r²SCAN predicts that a regular Si atom (as a self-trapping site) near the interface of SiO2 on Si3N4 (5.4 Å into the amorphous Si3N4 from interface 1, at a site bonded to 4 N, Fermi level at the VBM of amorphous Si3N4) (remark: one site in one model; the carrier is trapped on other atoms nearby; not converged with the cell's size; not checked against measurements) has a formation energy from the neutral site as built (charge -2) of 5.99 eV. HSE06 predicts that a regular Hf atom (as a self-trapping site) near the interface of HfO2/SiO2 on Si(110) (0.5 Å into the amorphous SiO2 from interface 3, the second interface of SiO2 with HfO2, at a site bonded to 5 O, Fermi level at the VBM of Si) (remark: one site in one model; not checked against measurements) has a formation energy from the neutral site as built (charge 0) of 0.00 eV. r²SCAN predicts that a regular Ge-Si bond near the interface of SiO2 on Ge(001) (0.2 Å into the amorphous SiO2 from interface 2, at a site bonded to 2 Ge + 1 O + 1 Si, Fermi level at the VBM of Ge) (remark: one site in one model; includes a wider rearrangement of the stack; the defect moves or rebonds away from this site; not converged with the cell's size; not checked against measurements) has a formation energy from the neutral site as built (charge +2) of 0.57 eV. HISS predicts that a regular O atom (as a self-trapping site) near the interface of amorphous Al2O3 on amorphous InGaZn4O7 (1.8 Å into the amorphous Al2O3 from interface 1, at a site bonded to 2 Al, Fermi level at the VBM of amorphous InGaZn4O7) (remark: one site in one model; not checked against measurements) has a formation energy from the neutral site as built (charge 0) of 0.00 eV. HSE06 predicts that a regular Al atom (as a self-trapping site) near the interface of amorphous Al2O3 on amorphous InGa3Zn2O8 (1.9 Å into the amorphous Al2O3 from interface 2, at a site bonded to 4 O, Fermi level at the VBM of amorphous InGa3Zn2O8) (remark: one site in one model; not checked against measurements) has a formation energy from the neutral site as built (charge 0) of 0.00 eV.